DFT results

At the DFT-PBEsol level, HgZnSe2 (Cm) (-0.75% uniaxial strain along [11-20]) (remark: doubtful: it relaxed to a cell whose proportions differ from the given one's by over 8%) shows a mean atomic volume of 25.5 Å3/atom.
At the vdW-DF-cx level, In7AlSb8 (Pmm2) (-4.5% uniaxial strain along [001]) (remark: doubtful: the cells may differ in a second way, such as a distortion that only some of them made, so their differences needn't come from the stated change) shows an average DOS within approximately ±0.4 eV of the Fermi level of 0.410 states/eV per atom.